Calculated properties

Compound; Space group; System; Method; Remark; Result
Ni2Cu7; P-31m; (10-10) face, 7.5 Å film; DFT (PBEsol); -; surface energy 2.2 J/m2
rhombohedral KO3I; R3m; (11-20) face, 6.2 Å film; HSE06@PBE; -; electron affinity 2.4 eV
Pt3Ni5; Cmmm; Pd dopant on a Pt site (Pd_Pt) (next to 8 Ni and 4 Pt), 1 in 12; N12; doubtful: it includes the strain energy of another functional's geometry; substitution energy 0.2 eV
Rb2OsF6; P-3m1; neutral vacancy on the F sublattice (V_F), 27-atom cell, from the pure elements; r2SCAN meta-GGA; doubtful: the cells may differ in a second way, such as a distortion that only some of them made, so their differences needn't come from the stated change; formation energy 4.2 eV
LaYGa2; P4/mmm; (110) face, 5.1 Å film; HSE06 hybrid DFT; -; calculated band gap 0.0 eV
ordered InP0.75As0.25; Pm; Fe dopant on an In site (Fe_In) (site 1 of 8), 1 in 16; HISS; -; "calculated gap between filled and empty levels 0.929 eV; net spin moment of the cell 5 μB; largest spin moment on one atom 3.881 μB"
Ni10InSn5; Immm; -; r2SCAN meta-GGA; -; formation energy -0.1 eV/atom
Ag3Al5; P2/m; neutral Al interstitial (Al_i), 32-atom cell; r2SCAN meta-GGA; -; largest shift of a host atom 0.759 Å
ordered MgPbTe0.5S0.5Se; P-1; -; r2SCAN meta-GGA; -; "hole mass (harmonic mean over directions) 0.786 m_e; energy of mixing from MgPbSSe and MgPbTeSe in the C2/m structure 27.26 meV/atom"
Ta3TiV2C6; P3m1; B substituting for C (site 2 of 6), 1 in 24; DFT (PBEsol); doubtful: the cell isn't fully relaxed; substitution energy 0.6 eV
La2Pd6B; R-3m; (0001) surface, 10.3 Å film; r2SCAN meta-GGA; -; calculated band gap 0.0 eV
Ti7Nb3; C2/m; (100) face, 13.0 Å film; HSE06 hybrid DFT; doubtful: it includes the strain energy of another functional's geometry; surface energy 2.3 J/m2
ordered Hg0.75Zn0.25Te; R3m; (11-20) face, 4.5 Å film; HSE06 hybrid DFT; -; electron affinity 3.4 eV
YTiGe; I4/mmm; (100) surface, 4.0 Å film; HSE06 hybrid DFT; -; "density of states within about 0.2 eV of the Fermi level 0.361 states/eV per atom; spin polarisation near the Fermi level 71.68 %; largest spin moment on one atom 1.319 μB"
PbZr3O7; P21/m; F dopant on an O site (F_O) (site 6 of 7), 1 in 28; r2SCAN+rVV10; -; "net spin moment of the cell 1 μB; largest spin moment on one atom 0.099 μB"
indium (In); P4132; -; WC; -; density of states within about 0.4 eV of the Fermi level 0.428 states/eV per atom
Lu5ScZn5Si; Cmm2; -; DFT (PBEsol); -; volume 20 Å³/atom
ZrTiTa2N4; Pmm2; neutral N vacancy (next to 3 Ta, 1 Ti and 2 Zr), 32-atom cell, from the pure elements; HSE06 hybrid DFT; doubtful: it includes the strain energy of another functional's geometry; formation energy 2.9 eV
Sc4Pd2CuIn; R-3m; -; DFT (PBEsol); -; bulk modulus 104 GPa
Y2Co4GaGe3; P-4m2; Si dopant on a Ga site (Si_Ga), 1 in 4; r2SCAN meta-GGA; -; density of states within about 0.4 eV of the Fermi level 0.722 states/eV per atom
ScTiTaO6; P42nm; (100) face, 7.1 Å film; DFT (PBEsol); -; calculated smallest direct gap 2.734 eV
ordered Cd0.4Zn0.6S0.4Se0.6; Imm2; (100) face, 6.0 Å film; HSE06 hybrid DFT; -; "mean distance to the nearest neighbour 2.426 Å; distance between the film's outermost nuclei 4.632 Å; shortest distance between two atoms 2.313 Å"
PdNiGe; P4/nmm; Pb dopant on a Pd site (Pb_Pd), 1 in 8; r2SCAN meta-GGA; -; "lattice constant a 3.717 Å; lattice constant c 6.169 Å; mean distance from the doped site to its 13 nearest neighbours 2.985 Å; change in volume per atom 5.278 %"
Hf3Al2; P42/mnm; (100) surface, 11.2 Å film; r2SCAN meta-GGA; -; density of states within about 0.2 eV of the Fermi level 0.997 states/eV per atom
Zr3GeN; Cmcm; Mo dopant on a Zr site (Mo_Zr) (14-fold site), 1 in 18; AM05; doubtful: it includes the strain energy of another functional's geometry; substitution energy 1.7 eV
Y3Ag2Al7; C2/m; Sn dopant on an Al site (Sn_Al) (6-fold site), 1 in 21; r2SCAN+SOC; doubtful: it includes the strain energy of another functional's geometry; substitution energy 0.4 eV
1T-titanium disulfide; -; Pt dopant on a Ti site (Pt_Ti), 1 in 9; r2SCAN+rVV10; -; "lattice constant a 3.407 Å; lattice constant c 5.767 Å; mean distance from the doped site to its 6 nearest neighbours 2.410 Å; change in volume per atom 0.270 %"
YAuSi; P-62m; (10-10) surface, 6.0 Å film; DFT (PBEsol); -; surface energy 1.7 J/m2
NbVMn2; P4/mmm; -; TM; -; density of states within about 0.4 eV of the Fermi level 0.462 states/eV per atom
NiAuSn2; Pmmn; (100) surface, 3.8 Å film; HSE06 hybrid DFT; -; work function 4.5 eV
BaGdO2; R-3m; (11-20) face, 3.5 Å film; r2SCAN meta-GGA; -; work function 2.8 eV
Mo3ReS4Se4; Pmm2; neutral Se on the Mo site (Se_Mo) (site 3 of 3), 24-atom cell; r2SCAN+D3(BJ); -; "mean outward shift of the defect site's first shell of neighbours 0.088 Å; largest shift of a host atom 0.127 Å"